Within SOGGA11, As substituting for Ge (5-fold site) in URh2Ge2 (space group Cmme) (1 in 12) (remark: not the ground state; doubtful: it includes the strain energy of another functional's geometry) is found to have an energy of substitution of -0.3 eV.
The Ga(Ge) defect in Al4GePt3Sr2 (space group P-4m2, no. 115) (1 in 4) was studied in PBEsol (remark: doubtful), where its energy of substitution equals 0.0 eV.
Within r²SCAN+SOC, the Pb(Nb) defect in B2Nb (space group P-3m1, no. 164) (1 in 18) is found to have an energy of substitution of 8.6 eV.
Within LDA, B substituting for Ge in Zn2GeO4 (space group I41/amd) (1 in 4) (remark: doubtful: it includes the strain energy of another functional's geometry) is found to have an energy of substitution of 0.8 eV.